Calculated properties

With DFT-HSE06, we obtain for HgMg₅O₆ in P-6m2 a V/N of 12.4 A^3/atom. With DFT-PBEsol, we obtain for Cs₃F₁₀RbSb₂ in Amm2 a formation energy from the elements of -2.64 eV per atom. Calculations on P₂PtSr in P2/m with HISS yield an average DOS within approximately ±0.2 eV of the Fermi level of 0.051 states/eV per atom, a shear modulus (VRH average) of 45.16 GPa, a Hill-averaged Young's modulus of 114.5 GPa, a ν (Hill average) of 0.268, a vL (polycrystal) of 4.634 km s⁻¹ and a polycrystalline transverse sound velocity of 2.610 km s⁻¹. Calculations on FeNiSi2 in P4/mmm with DFT-HSE06 yield a magnetization M of 0.40 μ_B/atom. With DFT-PBEsol, we obtain for RuB (ruthenium monoboride) in P6₃/mmc a V/N of 10.0 A^3/atom. Calculations on AlLiSe₄Zn₂ in I-42m with DFT-PBEsol yield a V/N of 22.5 A^3/atom. Calculations on Al₃Ga₂PtSc₃ in P-62m with N12 yield a formation energy from the elements of -0.90 eV per atom. Calculations on GaSbO₄ (gallium antimonate) in F-43m with WC (remark: doubtful) yield a direction-averaged hole mass mh (harmonic mean) of 2.225 m0. With DFT-PBEsol, we obtain for Mg5Se3Te2 in R3m a θD from elastic constants of 213.0 K. With r2SCANh, we obtain for Mg₃O₄Zn in P-6m2 (+1% axial strain in the [11-20] direction) a calculated energy gap of 3.87 eV. With GFN1-xTB (tight binding), we obtain for CSiSn₆ in P3m1 (remark: without LO-TO splitting) a highest Γ-point phonon frequency of 534 cm^-1. With DFT-r2SCAN, we obtain for AgNaTe in P4/nmm a direction-averaged hole mass mh (harmonic mean) of 0.288 m0. With WC, we obtain for Mg₂Pt in Fm-3m (remark: doubtful) an average DOS within approximately ±0.4 eV of the Fermi level of 0.319 states/eV per atom. With DFT-r2SCAN, we obtain for Be₂MgSe₅Zn₂ in R3m (constrained to the MgBe₂Zn₂S₅ lattice) a calculated minimum vertical band gap of 3.291 eV. Calculations on Cs₂F₄Zn in I4/mmm with DFT-r2SCAN yield an electron band mass of 0.46 m0. Calculations on BaCaHf₂O₆ in Imm2 with DFT-PBEsol yield a V/N of 13.6 A^3/atom. Calculations on Cd2HgZnTe4 in P3m1 (+6.75% shear strain between [0001] and [11-20]) with DFT-HSE06 yield a calculated energy gap of 0.93 eV. With optB86b-vdW, we obtain for BaCdGaPd in R3m (-1% axial strain in the [0001] direction) a calculated energy gap of 0.00 eV. Calculations on PS2 in C2 with r2SCAN+D3(BJ) yield a V/N of 23.0 A^3/atom. Calculations on AuNiPdSn in P3m1 with MACE-MPA-0 (machine-learned potential) yield a shear modulus (VRH average) of 15.56 GPa, a Hill-averaged Young's modulus of 44.13 GPa, an elastic stiffness constant C11 of 104.3 GPa, an elastic stiffness constant C12 of 87.27 GPa, an elastic stiffness constant C13 of 66.22 GPa and an elastic stiffness constant C33 of 167.5 GPa. Calculations on Ga3AlP3Sb in R3m with GAM yield a bulk modulus B0 of 66 GPa. Calculations on Mo₅Nb₃ in Cmmm with r2SCAN+SOC yield a V/N of 16.4 A^3/atom. Calculations on AlCaPt₂Ti in I-4m2 with DFT-PBEsol yield a calculated energy gap of 0.00 eV. With MACE-MPA-0 (machine-learned potential), we obtain for MnAu7 in I4/mmm (remark: doubtful) a formation energy from the elements of 0.00 eV per atom.